Calculated properties

the reactant complex of the gas-phase ligand exchange PtH(CH3)2Cp + AlH3 → PtH2(CH3)Cp + AlH2(CH3) (spin multiplicity 1) was studied in ωB97X-D3(BJ), where its scissile Pt–C bond distance equals 2.07 angstrom, its Mayer bond order of the Pt–C bond broken in the reaction equals 0.93, its scissile Al–H bond distance equals 1.60 angstrom, its Mayer bond order of the Al–H bond broken in the reaction equals 0.93, its separation of the platinum and hydrogen atoms between which the reaction forms a bond equals 3.30 angstrom and its Mayer bond order of the Pt–H bond formed in the reaction equals 0.00.